Calculations on the recoil ejection of AlF from the surface of initially adsorbate-free Al(111) slab with F added at an areal density of 3.6 nm⁻² (kick along the outward normal to the group AlF as a whole, which has 3 Al-Al and 2 Al-F bonds to the surface and whose Al lies 1.57 Å below the highest atom, 0.83 nm² cell at 0 K, one trajectory after a recoil of 5.645 eV) with r2SCAN molecular dynamics yield a net rise of the AlF over the first 12.34 fs of 0.58 Å, a net rise of the AlF over the first 24.54 fs of 1.05 Å, a net rise of the AlF over the first 40.47 fs of 1.52 Å, a net rise of the AlF over the first 69.89 fs of 2.03 Å, a net rise of the AlF over the first 112.39 fs of 2.52 Å and a net rise of the AlF over the first 167.96 fs of 3.02 Å.